{"compound": "Sc5SeS5", "space_group": "P-1, No. 2", "method": "r²SCAN", "average volume per atom [Å³ per atom]": 19.6}
{"compound": "Ca2AsH", "space_group": "P4/nmm, No. 129", "method": "r²SCAN+D3(BJ)", "formation energy from the elements [eV/atom]": -1.16}
{"compound": "NaBe4As3", "space_group": "R-3m, No. 166", "system": "neutral Na vacancy, relative to the pure elements, supercell of 32 atoms", "method": "PET-MAD-S 1.6 (machine-learned potential)", "defect formation energy [eV]": 2.08}
{"compound": "Sr2Au2Sb", "space_group": "Immm, No. 71", "system": "Bi incorporated on the Sb sublattice, dopant: Bi, 25%", "method": "MS0", "DOS near EF (about ±0.4 eV) [states/eV per atom]": 0.418}
{"compound": "C15 UAl2", "system": "Sr incorporated on the U sublattice, 1/8 substitution", "method": "r²SCAN", "DOS near EF (about ±0.4 eV) [states/eV per atom]": 0.943, "spin polarization near the Fermi level [%]": 48.04, "largest local spin magnetic moment μ_spin [μB]": 2.740}
{"compound": "Na5AgAs2", "space_group": "C2/m", "method": "GGA-PBEsol", "average volume per atom [Å³ per atom]": 23.4}
{"compound": "SrPdZnGa", "space_group": "R3m, No. 160", "system": "Hf incorporated on the Sr sublattice, 1/8 substitution", "method": "HSE", "DOS near EF (about ±0.4 eV) [states/eV per atom]": 0.359}
{"compound": "CsKMgPb", "space_group": "Ama2", "system": "Ba substituting for K, 1 in 8", "method": "HSE", "computed energy of the lowest unoccupied state relative to the highest occupied state [eV]": 0.000}
{"compound": "Cd2Zn2TeS3", "space_group": "Cm, No. 8", "method": "PBEsol+D3(BJ)", "remark": "doubtful: it includes the strain energy of another functional's geometry", "formation energy from the elements [eV/atom]": -0.56}
{"compound": "ZrNiSi", "space_group": "Pnma, No. 62", "system": "neutral Ni interstitial, relative to the pure elements, supercell of 24 atoms", "method": "GGA-PBEsol", "defect formation energy [eV]": 2.30}
{"compound": "Pt2PdAl", "space_group": "P4/mbm, No. 127", "system": "Ga incorporated on the Al sublattice, 1/8 substitution", "method": "r²SCAN", "DOS near EF (about ±0.4 eV) [states/eV per atom]": 0.568}
{"compound": "Ni7Cu2", "space_group": "P-31m, No. 162", "system": "(11-20) face, 6.4-Å-thick slab", "method": "r²SCAN", "DOS near EF (about ±0.2 eV) [states/eV per atom]": 0.921, "spin polarization near the Fermi level [%]": -65.05, "largest local spin magnetic moment μ_spin [μB]": 0.838}